Simulation summary

Q: What does vdW-DF-C09 give for Ir3CuAl4 (I4/mmm) (I4/mmm order with 50% unlike pairs) (remark: doubtful: it includes the strain energy of another functional's geometry)?
A: The energy relative to the P4/mmm order is -2.031 meV/atom.